Calculated properties

## ditantalum silicide (space group I4/mcm), Ti at the Si position (TiSi), 1 out of 8
DFT-r2SCAN results
energy of substitution: 3.15 eV

## BaPtSn3 (space group Fmm2)
MS-PBEl results
density of states within about 0.4 eV of the Fermi energy: 0.360 states/eV per atom